DFT results

MoO(CH2CHCH2)* on O-precovered Mo(110), 10.7 O nm⁻², periodic surface cell of 1.12 square nanometres by RPBE//rev-vdW-DF2 (remark: the same calculation in rev-vdW-DF2 missed its lab check on clean surfaces; the layer rearranges into a higher form than its reference, and a lower one may exist; the layer has a lower arrangement that the search missed) => ΔE_form (ref. Mo(s), CH4(g), H2O(g), H2(g)) 3.66 eV, adsorption energy penalty vs. the clean surface (positive = weaker binding) 1.65 eV
diamond(100)-(2×1), with one H on each dimer atom, band of the bend of CH bonded to three C (the lower in wavenumber of 2 such; 8 modes per cell), slab model with a cell area of 1.0 nm² by GGA-PBEsol (remark: not checked against measurements; less sure, as it couples to atoms that were held; rough, from few k-points) => in-plane infrared intensity I_x + I_y per cell 0.2 km/mol
gas-phase EI fragmentation RuO2I + e⁻ → [RuO2]⁺ + I + 2e⁻ by CCSD(T)//ωB97X-D3(BJ) (remark: not checked against measurements; some of this molecule's thresholds have a large triples correction; includes a large, rough spin-orbit shift) => E_th (thermochemical, 0 K) 12.12 eV
HfZrO4 (Cmmm), Pb on Zr's site, in the growth that favours it most, with chemical potentials relative to the elements of -1.39 eV for Pb and -9.04 eV for Zr by r2SCAN with HSE06 band edges (remark: the host itself is unstable; the chemical potentials are unsure; not checked against measurements) => formation energy at the VBM for charge state 0 0.79 eV, formation energy at the VBM for charge state -1 3.88 eV, formation energy at the VBM for charge state -2 6.59 eV, midgap formation energy 0.79 eV